We ran DFT-r2SCAN on monoclinic MgPd2Ag2 (C2/m, No. 12) and found that its distance between nearest silver atoms is 2.77 Å and its nearest-neighbour Mg–Pd distance is 2.78 Å. When orthorhombic YVO3 (Imma, No. 74) is calculated with r2SCAN+U, the nearest-neighbour V–O distance is 1.97 Å and the nearest-neighbour Y–O distance is 2.19 Å. We ran r2SCAN+rVV10 on monoclinic C8H10I2 (C2/c, No. 15) and found that its nearest-neighbour C–H distance is 1.08 Å, its distance between nearest carbon atoms is 1.33 Å and its nearest-neighbour C–I distance is 2.09 Å. We ran DFT-r2SCAN on MgAg6Al3 (P21/m) and found that its nearest-neighbour Ag–Al distance is 2.68 Å, its nearest-neighbour Mg–Ag distance is 2.85 Å and its distance between nearest silver atoms is 2.86 Å. When HfTi2Al (Cmcm) is calculated with DFT-r2SCAN, the distance between nearest titanium atoms is 2.77 Å, the nearest-neighbour Ti–Al distance is 2.88 Å and the nearest-neighbour Hf–Al distance is 2.92 Å. We ran DFT-r2SCAN on orthorhombic K3NaO(NO2)2 (Immm, No. 71) and found that its nearest-neighbour N–O distance is 1.26 Å, its nearest-neighbour Na–O distance is 2.23 Å and its nearest-neighbour K–O distance is 2.63 Å. When monoclinic Y4PTeSe2 (P2/m, No. 10) is calculated with r2SCAN+rVV10, the nearest-neighbour Y–P distance is 2.77 Å, the nearest-neighbour Y–Se distance is 2.81 Å and the nearest-neighbour Y–Te distance is 3.02 Å. When monoclinic C12H15ClFN (P2_1, No. 4) is calculated with r2SCAN+rVV10, the nearest-neighbour H–N distance is 1.05 Å, the nearest-neighbour C–H distance is 1.07 Å, the distance between nearest carbon atoms is 1.20 Å, the nearest-neighbour C–F distance is 1.35 Å and the nearest-neighbour H–Cl distance is 2.04 Å. When monoclinic PuSeF (P2_1/m, No. 11) is calculated with DFT-r2SCAN, the nearest-neighbour Pu–F distance is 2.40 Å and the nearest-neighbour Pu–Se distance is 2.89 Å. When monoclinic C6H13NO4 (P2/c, No. 13) is calculated with r2SCAN+rVV10, the nearest-neighbour H–N distance is 1.04 Å, the nearest-neighbour C–H distance is 1.09 Å, the nearest-neighbour H–O distance is 1.21 Å and the nearest-neighbour C–O distance is 1.23 Å. When Rb5AuPoO2 (P4/mmm) is calculated with r2SCAN+rVV10, the nearest-neighbour Au–O distance is 2.00 Å, the nearest-neighbour Rb–O distance is 2.74 Å and the nearest-neighbour Rb–Po distance is 3.81 Å. We ran DFT-r2SCAN on orthorhombic NiSnSb (Pmn2_1, No. 31) and found that its nearest-neighbour Ni–Sb distance is 2.53 Å and its nearest-neighbour Ni–Sn distance is 2.58 Å.